Task: estimate the hybrid DFT (HSE06) result for La on Hf's site near the interface of monoclinic HfO2(001) on amorphous SiO2 (0.9 Å into monoclinic HfO2 from interface 2, site bonded to 7 O) (remark: one site in one model; involves a charge at which the stack's own anions bond to each other; this method missed its lab check).
Answer: E(+1/-1) − Ev, m-HfO2 1.49 eV, depth of the (+1/-1) transition level below the m-HfO2 conduction-band edge 4.19 eV, Fermi level above the amorphous SiO2 VBM at which charge states +1 and -1 have equal formation energy 2.10 eV and energy from the +1/-1 transition level up to the amorphous SiO2 CBM 5.37 eV